First-principles data

Compound; Symmetry; Case; Functional; Bulk modulus [GPa]; lab value
ZrTiSi2; Pmc21; -; PET-OMat-S (machine-learned potential); 140; -
wurtzite InN; P63mc; -; PBE+D3(BJ); 128; bulk modulus = 140 GPa (wurtzite, 300 K, adiabatic, derived from measured elastic constants)
Al6WTi; P4/mmm; -; PET-MAD-S 1.6 (machine-learned potential); 122; -
AlScLa2O6; Pm; -; PET-OMat-S (machine-learned potential); 89; -
zinc-blende GaN; -; -; DFT (PBE); 172; GaN (4-coordinated): bulk modulus = 189 GPa
AlGaInAs3; P3m1; -; PET-OMat-S (machine-learned potential); 56; -
ordered Ga0.75Al0.25N; R-3m; -; DFT (PBEsol); 240; -
rock-salt ZrC; Fm-3m; -; PET-OMAD-S (machine-learned potential); 230; bulk modulus = 223 GPa (cubic, polycrystal, 293 K)
CoRuNi2; C2/m; -; PET-OMat-S (machine-learned potential); 200; -
MoRe3O12; Im-3m; -; MACE-MPA-0 (machine-learned potential); 209; -
Ni3Au3Fe2; P-4m2; -; EAM (force field); 137; -
fcc Co; -; -; DFT (LDA); 263; bulk modulus = 187 GPa (fcc)
Ge2N2O; Cmc2_1; lattice fixed to that of Ti2N2O; MACE-MPA-0 (machine-learned potential); 56; -
RuCuAl2; P4/mmm; -; DFT (PBE); 157; -
CuAu-ordered GaP0.5As0.5; -; -; DFT (PBE); 69; -
chalcopyrite SnCdAs2; -; -; DFT (PBEsol); 55; -